Pt9Cu2In (P4/mmm), neutral vacant Pt site (site 3 of 4), 24-site supercell / AM05 / density of states within about 0.4 eV of the Fermi level: 0.886 states/eV per atom